## HNMe2 adsorbed on GaN(0001), with OH on three in four of the top Ga atoms and H2O on the rest, coverage 0.95 per nm², reacted: C2H8N (with H from the surface, unbound)
RPBE-D3//r2SCAN+rVV10 results
remark: not checked against measurements; the slab has an unscreened polarization field; the surface is metastable, as it has a lower form; other products may be lower
energy change on reactive adsorption of the gas-phase molecule (negative if exothermic): -1.13 eV